crystal & space group & case & theory & result & measured \\
\hline
double perovskite LiBa$_{2}$ReO$_{6}$ & - & - & r2SCAN & density 6.99 g/cm³; energy above competing phases -89 meV/atom; cohesive energy 5.62 eV/atom & - \\
Pt$_{3}$AgO & Pmmm & - & r2SCAN & density 15.76 g/cm³; energy above competing phases 123 meV/atom; cohesive energy 4.66 eV/atom; states at Fermi level 1.08 per eV per atom & - \\
BiTeS$_{4}$ & P4/nmm & - & r2SCAN+rVV10 & density 5.39 g/cm³; energy above competing phases 272 meV/atom; cohesive energy 2.81 eV/atom; states at Fermi level 0.24 per eV per atom & - \\
Li$_{3}$Be$_{2}$(PO$_{4}$)F$_{4}$ & I$\bar{4}$ & spin-paired calculation & r2SCAN & density 2.46 g/cm³; cohesive energy 5.18 eV/atom & - \\
Sn$_{3}$SbAs & P2$_{1}$/m & - & r2SCAN+rVV10 & density 6.77 g/cm³; energy above competing phases 31 meV/atom; cohesive energy 3.27 eV/atom; states at Fermi level 0.30 per eV per atom & - \\
L12 Fe$_{3}$Au & - & - & r2SCAN & density 11.21 g/cm³; energy above competing phases 96 meV/atom; cohesive energy 4.26 eV/atom; states at Fermi level 1.04 per eV per atom & - \\
HoOCl & Pmmn & - & r2SCAN+rVV10 & density 5.66 g/cm³; energy above competing phases 91 meV/atom & - \\
Cu$_{2}$HgBeO$_{5}$ & P2$_{1}$/m & - & r2SCAN+rVV10 & density 6.95 g/cm³; energy above competing phases 204 meV/atom; cohesive energy 3.96 eV/atom & - \\
Be$_{3}$Bi$_{2}$P$_{4}$ & P$\bar{1}$ & - & r2SCAN+rVV10 & density 5.30 g/cm³; energy above competing phases 72 meV/atom; cohesive energy 3.66 eV/atom; states at Fermi level 0.04 per eV per atom & - \\
Mg$_{2}$Sc$_{2}$O$_{5}$ & C2/m & - & r2SCAN & density 3.63 g/cm³; energy above competing phases 70 meV/atom; cohesive energy 6.25 eV/atom & - \\
Rh$_{2}$Si & Fm$\bar{3}$m & - & PBEsol & density 9.08 g/cm³; energy above competing phases 81 meV/atom; states at Fermi level 0.72 per eV per atom & Rh2Si (α-Co2Si type, Pnma): density = 9.9 g/cm³ \\
NiGa$_{3}$O$_{3}$ & Pm & - & r2SCAN & density 6.77 g/cm³; energy above competing phases 61 meV/atom; cohesive energy 4.64 eV/atom; states at Fermi level 0.14 per eV per atom & - \\
PO2 & Pnma & - & r2SCAN+rVV10 & density 2.92 g/cm³; energy above competing phases 8 meV/atom; cohesive energy 5.09 eV/atom & PO2 (phase not stated): density = 2.54 g/cm³ (single crystal, 296 K) \\
Bi$_{2}$TeSe$_{6}$ & R$\bar{3}$m & - & r2SCAN+rVV10 & density 6.53 g/cm³; energy above competing phases 113 meV/atom; cohesive energy 2.78 eV/atom & - \\
Zr$_{3}$O & Cmc2$_{1}$ & - & PBEsol & density 6.89 g/cm³; energy above competing phases 50 meV/atom; states at Fermi level 0.66 per eV per atom & - \\
InSi3N5 & P21 & - & r2SCAN & density 4.30 g/cm³; energy above competing phases 149 meV/atom; cohesive energy 5.35 eV/atom & - \\